Compound & System & Functional & Remark & Activation energy for molecular desorption from the Arrhenius equation at 250 °C [eV] & log10 of the desorption prefactor of the molecularly adsorbed species in s⁻¹ at 250 °C & Decadic logarithm of the molecular desorption rate constant in s⁻¹ at 150 °C & Decadic logarithm of the molecular desorption rate constant in s⁻¹ at 250 °C & Decadic logarithm of the molecular desorption rate constant in s⁻¹ at 350 °C & Decadic logarithm of the molecular desorption rate constant in s⁻¹ at 450 °C \\
\hline
bare Ru(0001) & methoxo(methyl)bis(methylcyclopentadienyl)hafnium adsorbed, 1.01 nm² cell & transition-state theory on r2SCAN+rVV10 & crowded by its periodic images; the adsorbed molecule has a nearly broken bond & 2.54 & 21.5 & -8.8 & -3.0 & 1.0 & 3.8 \\